Calculated properties

- In replacing Si near the amorphous SiO<sub>2</sub>/amorphous InGaZnO<sub>4</sub> interface (structural model 2), layer: amorphous SiO<sub>2</sub>, distance from interface 1: 3.0 Å, bonded atoms: 4 O: HISS (remark: one site in one model; involves a charge at which the stack's own anions bond to each other; the same calculation in HSE06 missed its lab check) +1/-1 trap level above the valence band edge of amorphous InGaZnO<sub>4</sub> 1.36 eV